Calculated properties

With HISS, we obtain for a peroxide defect formed by hole self-trapping (charge state +2) in low-density a-InGaZnO4 (4.75 g/cm³) (within a few Å of a VBM O site, initial bond lengths: O–Zn 1.92 and 1.94 Å, O–In 2.12 Å) (remark: a learned potential made the glass; not checked against measurements, and a related check on crystals missed; one site in one model; includes a lasting rearrangement of the glass) a (2+/0) level's depth below the conduction band minimum of 2.11 eV and a (2+/0) level relative to the valence band maximum of 1.29 eV.